| Formula | Space group | Case | Method | Remark | E_f [eV] |
|---|---|---|---|---|---|
| La₆IrCoPt₂ | R3, rhombohedral | neutral La on the Pt site (next to 1 Ir and 6 La), 30-atom supercell, referenced to the pure elements | r2SCAN meta-GGA | - | 3.51 |
| Ga₂Al₃N₂P₃ | P1, triclinic | neutral Ga on the Al site (site 2 of 3), 30-atom supercell, referenced to the pure elements | DFT (PBEsol) | - | 0.68 |
| CaPtPdGa2 | P4/nmm | neutral Ga-on-Pd antisite, 30-atom cell, from the pure elements | r2SCAN+D3(BJ) | - | 1.02 |
| Ti₂Al₅ | P-1, triclinic | neutral interstitial N atom, Al-rich environment, 28 atoms per supercell | PET-OMat-S (machine-learned potential) | - | -1.61 |
| Zr₃InCN | P-3m1, trigonal | neutral Zr on the In site, 36-atom supercell, referenced to the pure elements | HSE06 hybrid DFT | doubtful: it includes the strain energy of another functional's geometry | 1.40 |
| TaMoRh₃Co₃ | P-6m2, hexagonal | neutral missing Co atom, 24-atom supercell, referenced to the pure elements | DFT-LDA | doubtful: it includes the strain energy of another functional's geometry | 2.57 |
| ordered ZnSe₀.₅Te₀.₅ | R3m, rhombohedral | neutral Te on the Zn site (next to 1 Se and 3 Te), 28-atom supercell, referenced to the pure elements | DFT (PBEsol) | - | 2.90 |
| Ba₃Sc₂WO₉ | P-3m1, trigonal | neutral missing O atom (next to 2 Sc), 30-atom supercell, referenced to the pure elements | HSE06 hybrid DFT | doubtful: it includes the strain energy of another functional's geometry | 6.27 |
| TiRh4Al5 | P4/mmm | neutral Ti vacancy, 40-atom cell, from the pure elements | r2SCAN+SOC | doubtful: it includes the strain energy of another functional's geometry | 2.21 |
| MgNi₂In | P4/mmm, tetragonal | neutral missing Ni atom, 32-atom supercell, referenced to the pure elements | DFT (PBEsol) | - | 0.21 |
| Y₆RuO₁₂ | R-3, rhombohedral | neutral missing O atom (next to 1 Ru), 38-atom supercell, referenced to the pure elements | r2SCAN meta-GGA | - | 1.03 |
| In4AlP3As2 | Imm2 | neutral Al-on-P antisite (next to 4 In), 30-atom cell, from the pure elements | HSE06 hybrid DFT | doubtful: it includes the strain energy of another functional's geometry | 3.31 |
| Ta₃Nb₂TiC₆ | P1, triclinic | neutral missing Ta atom (site 2 of 3), 24-atom supercell, referenced to the pure elements | r2SCAN+SOC | doubtful: it includes the strain energy of another functional's geometry | 4.77 |
| CoAl₅ | P3m1, trigonal | neutral missing Al atom (site 2 of 10), Co-rich environment, 48 atoms per supercell | GAM | doubtful: it includes the strain energy of another functional's geometry | 3.04 |
| TaRu₃Co₂Al₄ | Amm2, orthorhombic | neutral missing Co atom (next to 8 Al, 4 Co and 2 Ru), 40-atom supercell, referenced to the pure elements | r2SCAN meta-GGA | doubtful | 1.17 |
| AuInSn | F-43m, cubic | neutral In on the Au site, 24-atom supercell, referenced to the pure elements | HSE06 hybrid DFT | doubtful: it includes the strain energy of another functional's geometry | 1.20 |
| Bi₂Sb₄Te₉ | P3m1, trigonal | neutral missing Te atom (site 3 of 9), 45-atom supercell, referenced to the pure elements | DFT-LDA | doubtful: it includes the strain energy of another functional's geometry | 1.97 |
| Ba3AlN3 | P63/m | neutral Al vacancy, 42-atom cell, from the pure elements | r2SCAN+D4 | - | 5.80 |
| Mg₃Zn₄S₇ | Cm, monoclinic | neutral missing Zn atom (site 3 of 4), 42-atom supercell, referenced to the pure elements | r2SCAN meta-GGA | - | 4.93 |
| Zr₅S₂ | P-1, triclinic | neutral interstitial H atom, S-rich environment, 28 atoms per supercell | PET-MAD-S 1.6 (machine-learned potential) | - | -0.62 |
| LaRhSiN | P4/nmm, tetragonal | neutral Si on the Rh site, 32-atom supercell, referenced to the pure elements | DFT (PBEsol) | - | 1.83 |
| V₆AlSn | Pm-3, cubic | neutral missing Al atom, 32-atom supercell, referenced to the pure elements | r2SCAN+SOC | - | 4.27 |
| SrCaNI | P-6m2, hexagonal | neutral missing I atom (next to 6 Sr), 32-atom supercell, referenced to the pure elements | DFT-LDA | doubtful: it includes the strain energy of another functional's geometry | 3.92 |
| Ga₄Al₄N₇P | Cm, monoclinic | neutral missing N atom (site 2 of 7), 32-atom supercell, referenced to the pure elements | rMS-RPBEl | doubtful: it includes the strain energy of another functional's geometry | 3.43 |
| Ti₇TaC₄ | R3m, rhombohedral | neutral missing C atom (next to 6 Ti), 24-atom supercell, referenced to the pure elements | TM | doubtful: it includes the strain energy of another functional's geometry | 3.00 |
| WMo2VTe8 | P3m1 | neutral Te interstitial, 36-atom cell, from the pure elements | PET-OMat-S (machine-learned potential) | doubtful: it includes the strain energy of another functional's geometry | 2.03 |
| Ca2MgPt4Al3 | P-4m2 | neutral Ca vacancy, 40-atom cell, from the pure elements | r2SCAN meta-GGA | - | 3.17 |
| Cd₄HgZnTe₆ | Cm, monoclinic | neutral Zn on the Te site (site 5 of 6), 36-atom supercell, referenced to the pure elements | BLYP | doubtful: it includes the strain energy of another functional's geometry | 1.73 |
| Ta₂Pd₉Zn | P4/mmm, tetragonal | neutral Zn on the Pd site (site 2 of 4), 24-atom supercell, referenced to the pure elements | MACE-MPA-0 (machine-learned potential) | - | 0.82 |
| LaYO3 | P-6m2 | neutral Y vacancy, 30-atom cell, from the pure elements | HSE06 hybrid DFT | doubtful: it includes the strain energy of another functional's geometry | 14.06 |
| YAuGa₆ | P4/mmm, tetragonal | neutral interstitial C atom, 32-atom supercell, referenced to the pure elements | HSE06 hybrid DFT | doubtful: it includes the strain energy of another functional's geometry | 5.90 |
| Zr3TiIn3Se8 | R-3m | neutral Se-on-Zr antisite, 30-atom cell, from the pure elements | HSE06 hybrid DFT | doubtful: it includes the strain energy of another functional's geometry | 3.42 |